Computed values

Task: estimate the MACE-MPA-0+D3(BJ) (machine-learned potential) result for B substituting for Si (site 2 of 2) in PdSi3P4 (I-42m) (1 in 12).
Answer: ΔE$_{sub}$ 0.0 eV

Q: What does r2SCAN+D3(BJ) give for Ge incorporated on the Al sublattice (Ge$_{\mathrm{Al}}$) in NiAs-type AlP (1-in-36 replacement)?
A: The ΔE$_{sub}$ is 1.6 eV.

Q: What does SevenNet-0 (machine-learned potential) give for N incorporated on the O sublattice (N$_{\mathrm{O}}$) (site 2 of 3) in Sr$_2$TiPbO$_6$ (P2$_1$/c) (1-in-24 replacement)?
A: The ΔE$_{sub}$ is 4.6 eV.

Task: estimate the TM result for Al incorporated on the Sn sublattice (Al$_{\mathrm{Sn}}$) (next to 6 Ag and 6 Sn) in Au$_2$Ag$_7$Sn$_3$ (Amm2) (1-in-9 replacement) (remark: doubtful: it includes the strain energy of another functional's geometry).
Answer: ΔE$_{sub}$ -0.1 eV

Q: What does r2SCAN give for Ni substituting for Pt (site 5 of 6) in Pt6Pd4Si5 (C2) (1 in 12)?
A: The ΔE$_{sub}$ is 0.7 eV.

Q: What does HSE06 give for Al incorporated on the B sublattice (Al$_{\mathrm{B}}$) (6-fold site) in Nb$_7$Ru$_6$B$_8$ (P6/m) (1-in-16 replacement)?
A: The ΔE$_{sub}$ is 1.2 eV.

Task: estimate the r2SCAN+rVV10 result for Si incorporated on the Ge sublattice (Si$_{\mathrm{Ge}}$) in Ag$_2$ZnGeTe$_4$ (I-4) (1-in-4 replacement).
Answer: ΔE$_{sub}$ -0.1 eV

Q: What does r2SCAN+rVV10 give for Bi incorporated on the Ru sublattice (Bi$_{\mathrm{Ru}}$) in hexagonal perovskite Ba$_3$CaRu$_2$O$_9$ (1-in-4 replacement) (remark: not the ground state; doubtful: it includes the strain energy of another functional's geometry)?
A: The ΔE$_{sub}$ is 1.1 eV.

Task: estimate the PET-OMat-S+D3(BJ) (machine-learned potential) result for Bi substituting for Hg (site 1 of 2) in BeHg3S4 (I-42m) (1 in 24).
Answer: ΔE$_{sub}$ 0.3 eV

Task: estimate the HSE06 result for Hg incorporated on the Al sublattice (Hg$_{\mathrm{Al}}$) in Al$_2$C (P6$_3$/mmc) (1-in-36 replacement).
Answer: ΔE$_{sub}$ 2.6 eV

Q: What does PBEsol give for Ag incorporated on the Tl sublattice (Ag$_{\mathrm{Tl}}$) in Li$_2$Tl (Cmcm) (1-in-12 replacement)?
A: The ΔE$_{sub}$ is 0.4 eV.

Task: estimate the r2SCAN result for As substituting for Ta in M-type LuTaO4 (C2/c) (1 in 4).
Answer: ΔE$_{sub}$ 5.9 eV

Task: estimate the PET-MAD-S 1.6 (machine-learned potential) result for Bi incorporated on the Si sublattice (Bi$_{\mathrm{Si}}$) (9-fold site) in hexagonal ScRuSi (1-in-9 replacement).
Answer: ΔE$_{sub}$ 1.7 eV

Task: estimate the mBEEF result for W substituting for Hf (next to 2 C and 1 N) in Hf4CN (Cmmm) (1 in 16) (remark: doubtful: it includes the strain energy of another functional's geometry).
Answer: ΔE$_{sub}$ 1.1 eV

Q: What does HSE06 give for Pb substituting for Zr (site 4 of 4) in Zr5Te6 (P-3m1) (1 in 15) (remark: doubtful: it includes the strain energy of another functional's geometry)?
A: The ΔE$_{sub}$ is 2.7 eV.

Task: estimate the HSE06 result for P incorporated on the N sublattice (P$_{\mathrm{N}}$) (4-fold site) in NaN$_3$ (R-3m) (1-in-39 replacement) (remark: doubtful: it includes the strain energy of another functional's geometry).
Answer: ΔE$_{sub}$ 1.0 eV

Q: What does SCAN+rVV10 give for Lu incorporated on the Mg sublattice (Lu$_{\mathrm{Mg}}$) (2-fold site) in MgB$_7$ (C2/m) (1-in-8 replacement) (remark: doubtful: it includes the strain energy of another functional's geometry)?
A: The ΔE$_{sub}$ is -1.1 eV.

Q: What does r2SCAN+SOC give for N substituting for C (next to 6 Zr) in HfZr3Al2C2 (P3m1) (1 in 8)?
A: The ΔE$_{sub}$ is -2.0 eV.

Task: estimate the r2SCAN result for Ni incorporated on the Si sublattice (Ni$_{\mathrm{Si}}$) in CaIrAl$_4$Si$_2$ (P4/mmm) (1-in-8 replacement).
Answer: ΔE$_{sub}$ -0.5 eV

Task: estimate the r2SCAN result for Cu incorporated on the Pt sublattice (Cu$_{\mathrm{Pt}}$) (site 1 of 3) in PtPdSi (Pm) (1-in-12 replacement).
Answer: ΔE$_{sub}$ 1.0 eV

Task: estimate the r2SCAN result for Cd substituting for Al (4-fold site) in Sr2Pt4Al3Si (C222) (1 in 9).
Answer: ΔE$_{sub}$ 1.1 eV

Q: What does r2SCAN give for Ag incorporated on the Cu sublattice (Ag$_{\mathrm{Cu}}$) in Rb$_2$NaCuF$_6$ (Fm-3m) (1-in-4 replacement)?
A: The ΔE$_{sub}$ is 2.3 eV.

Q: What does r2SCAN+rVV10 give for Sc substituting for Ti in corundum-type Ti2O3 (R-3c) (1 in 16)?
A: The ΔE$_{sub}$ is -1.3 eV.

Task: estimate the PBEsol result for N incorporated on the C sublattice (N$_{\mathrm{C}}$) in Ta$_3$ZnC$_2$ (P6$_3$/mmc) (1-in-16 replacement).
Answer: ΔE$_{sub}$ -0.8 eV